Calculated properties

We ran RPBE ΔSCF on r2SCAN+rVV10 geometries on a surface Co atom (bonded to 9 Co, and to O of the adsorbate; 0.2 Å above the adsorbate-free surface's top heavy atom) beside intact adsorbed MeSO3H on bare Co(0001) (coverage 1.19 per nm²) (remark: its lab check passed, but had no case like this; its calibration, in a metal, may not carry over; at best metastable, as a reacted form is lower; about the mean of a spin-split line) and found that its E_B(Co 2p3/2) (E_F = 0, calibrated to one experimental line) is 778.13 eV.